{"compound": "gaseous FeH(CO)", "system": "name: carbonylhydridoiron", "method": "binary-encounter-Bethe (BEB) theory on G0W0 levels//ωB97X-D3(BJ)", "remark": "not checked against measurements", "electron-impact total ionization cross section (TICS) at 10 eV [Å²]": 0.193, "electron-impact total ionization cross section (TICS) at 12 eV [Å²]": 0.741, "electron-impact total ionization cross section (TICS) at 15 eV [Å²]": 1.59, "electron-impact total ionization cross section (TICS) at 20 eV [Å²]": 3.03, "electron-impact total ionization cross section (TICS) at 30 eV [Å²]": 5.18, "electron-impact total ionization cross section (TICS) at 50 eV [Å²]": 7.03}
{"compound": "La2Si2O7 in the amorphous state", "system": "reaction Si-O + HF → Si-F + H-O of one molecule with one Si-O bond, at one 1.6 Å bond picked as typical, with the attacked Si bonded to 4 O, and the leaving O to 1 Si and 2 La at angles of 124° and 134° to the bond", "method": "r²SCAN+rVV10", "remark": "this method missed its lab check on reaction energies; a learned potential made the glass; other bonds change too; the search is unsure in glasses with a metal; the molecule splits at another bond first", "ΔG of reaction at 25 °C, 1 bar per gas [eV]": 0.05, "ΔG of reaction at 400 °C, 1 bar per gas [eV]": 0.62, "ΔG of reaction at 900 °C, 1 bar per gas [eV]": 1.35}
{"compound": "MgO", "space_group": "Fm-3m", "system": "N on O's site next to a vacancy of Mg, charge 0, spin 1/2, about Cs symmetry, nucleus: Mg with 5 O at 2.01 to 2.09 Å, 2.82 Å from the atom with the most spin", "method": "HSE06", "remark": "this charge is never the stable one", "e²qQ/h for ²⁵Mg [MHz]": 9.68, "η_EFG": 0.21, "N↑ − N↓ in the atom's Voronoi cell [electrons]": 0.008}
{"compound": "non-crystalline In–Ga–Zn oxide with [In]:[Ga]:[Zn] = 2:1:3", "system": "O atom (bonded to 1 In and 2 Ga; 3.11 Å from the defect) at interstitial H (charge +1; as a hydroxyl; nearest metals Ga at 2.4 Å, Zn at 2.6 Å, Zn at 2.7 Å, In at 2.7 Å and Ga at 3.0 Å)", "method": "r2SCAN", "remark": "not checked against measurements; a learned potential made the glass; without the cell's charged background, about 0.2 eV higher per unit of positive charge; with the core hole its sign may differ", "initial-state oxygen 1s core-electron binding energy minus its mean value in the film without defects [eV]": 0.25, "O 1s BE shift (initial state only, same atom, defective minus pristine) [eV]": 0.15}
{"compound": "Cl/Si(111), coverage 7.8 Cl nm⁻², adsorbed on the clean 2×2 adatom/rest-atom reconstruction", "system": "removal of one surface atom as SiCl4(g), 1.53 nm² cell", "method": "RPBE//r²SCAN+rVV10", "remark": "not checked against measurements; a rebuilt layer, which a real surface needn't reach; an upper bound", "ΔE_rem (minimum over sites found, any ligands supplied by the surface) [eV]": 2.19}
{"compound": "Nb-site Au in amorphous Ni60Nb40", "system": "mean over sites", "method": "PBEsol on r²SCAN geometries", "remark": "not checked against measurements; a learned potential made the glass; only 2 sites gave a value; sites were chosen for an easy hop of the host's atom", "solute–vacancy binding energy for an adjacent Nb vacancy (positive = attraction) [eV]": -0.11, "hopping barrier to a neighbouring vacant Nb site [eV]": 0.95}
{"compound": "one Ca atom on a free-standing octahedral (1T) PtS2 monolayer missing one S atom from its upper face", "method": "r²SCAN+rVV10", "remark": "this method missed its lab check", "E_sheet + E_free atom − E_sheet+atom at the most stable site [eV]": 4.58, "transition-state energy relative to the isolated atom, for passage through the sheet [eV]": -1.93, "most favorable site energy measured from bulk calcium [eV]": -2.34, "ΔETS for passing through the sheet (ref. bulk Ca) [eV]": 0.31, "relative energy of the deepest site (zero: adatom on pristine sheet) [eV]": -1.47, "transition-state energy for passing through the sheet, relative to an adatom on the pristine sheet [eV]": 1.18}
{"compound": "As2Se3 in the amorphous state", "system": "reaction As-Se + H2 → As-H + H-Se of one molecule with one As-Se bond, at one 2.42 Å bond picked as typical, with the attacked As bonded to 3 Se, and the leaving Se to 2 As at an angle of 91° to the bond", "method": "r²SCAN+rVV10", "remark": "a learned potential made the glass", "ΔZPE of the pre-reaction complex (vs. free molecule + bare glass) [eV]": 0.07}
{"compound": "baddeleyite-type HfO2", "system": "Li interstitial complexed with Sr substituting for Hf, charge -1, atom: Li with 5 O at 1.84 to 2.12 Å and 2 Hf at 2.43 to 2.56 Å, part of the defect", "method": "PBEsol ΔSCF on r²SCAN geometries", "remark": "such values missed their lab check, which had only other elements", "ΔEB(Li 1s) relative to Li_Hf (q = -3) [eV]": 0.41}
{"compound": "gaseous RhCp(CO)(PF3)", "system": "name: carbonyl(cyclopentadienyl)(trifluorophosphine)rhodium", "method": "G0W0@ωB97X-D3(BJ)//ωB97X-D3(BJ)", "remark": "not checked against measurements", "negative of the energy of occupied level 19 relative to vacuum, counted from the highest, degenerate levels grouped [eV]": 18.3, "negative of the energy of occupied level 20 relative to vacuum, counted from the highest, degenerate levels grouped [eV]": 18.7, "negative of the energy of occupied level 21 relative to vacuum, counted from the highest, degenerate levels grouped [eV]": 18.8, "negative of the energy of occupied level 22 relative to vacuum, counted from the highest, degenerate levels grouped [eV]": 18.8, "negative of the energy of occupied level 23 relative to vacuum, counted from the highest, degenerate levels grouped [eV]": 18.9, "negative of the energy of occupied level 24 relative to vacuum, counted from the highest, degenerate levels grouped [eV]": 22.3}
{"compound": "the aqueous cleavage of the Mo-O bond of MoO2(OH)-OMoO2OH (a cluster model of MoO3) by HF with H3O⁺", "system": "3 further explicit waters, etchant at 1 mol/L, its parts already together, an alternative to the lowest path found, a path on which the metal first binds the new group", "method": "r²SCAN-D4/SMD//B3LYP-D4", "remark": "this method missed its lab check; the metal has fewer neighbors than in many solids, so may react far more easily than its film; the metal may hold too few waters; ωB97M-V's barriers on metals are below measured ones; forms with a further bridge, which can be much lower, were left out", "free energy of activation ΔG_act (25 °C, max. rise from reactants or any prior minimum) [kJ mol⁻¹]": 37.5}
{"compound": "non-crystalline In–Ga–Zn oxide with [In]:[Ga]:[Zn] = 1:3:6", "system": "O atom (bonded to 1 Ga and 2 Zn; to 1 Ga and 3 Zn without the defect; 2.49 Å from the defect) at an O vacancy (charge +2; the missing O was bonded to 1 In, 1 Ga and 2 Zn; nearest metals Ga at 2.2 Å, Zn at 2.2 Å, Zn at 2.3 Å, In at 2.5 Å and Zn at 2.9 Å)", "method": "r2SCAN", "remark": "such values missed their lab check; a learned potential made the glass", "nuclear quadrupole coupling constant C_Q of ¹⁷O [MHz]": 4.08, "quadrupolar asymmetry": 0.19}